Simulation summary

formula & symmetry & theory & net magnetic moment μ [μB per atom] \\
\hline
rhombohedral SrGaSn$_{5}$ & R3m & r2SCAN meta-GGA & 0.0 \\
tetragonal Be$_{4}$SiP$_{4}$ & P$\bar{4}$2m & SCAN & 0.0 \\
orthorhombic SrCaAgF$_{5}$ & Pnma & r2SCAN meta-GGA & 0.0 \\
monoclinic Ni$_{3}$O$_{4}$ & C2/m & r2SCAN+U & 0.0 \\
orthorhombic Co$_{12}$Rh$_{3}$Pt & Imm2 & r2SCAN meta-GGA & 1.6 \\
ScFeGe & Pnnm & r2SCAN meta-GGA & 0.0 \\
LaCu5Si & P-1 & r2SCAN meta-GGA & 0.0 \\
tetragonal GdV & P4/nmm & r2SCAN meta-GGA & 3.8 \\
SrMoSiO6 & P-31c & r2SCAN meta-GGA & 0.0 \\
monoclinic Fe$_{2}$GeO$_{5}$ & P2/m & HSE06 hybrid DFT & 0.0 \\
monoclinic Hf$_{7}$Si & P2$_{1}$/m & r2SCAN meta-GGA & 0.0 \\
orthorhombic Ti$_{2}$SiO$_{6}$ & Pnma & r2SCAN+rVV10 & 0.0 \\